- underdense amorphous InGaZnO4 of density 5.24 g/cm³, O atom (bonded to 2 In and 1 Zn; 3.25 Å from the defect) at interstitial H (charge -1; as H on metal; nearest metals In at 1.8 Å, In at 1.9 Å, Zn at 2.6 Å, Ga at 2.8 Å and In at 3.4 Å): HSE06 on r2SCAN geometries (remark: such values missed their lab check; a learned potential made the glass; usually not the lowest form at this charge; includes a lasting rearrangement of the glass) quadrupole coupling C_Q of ¹⁷O 4.72 MHz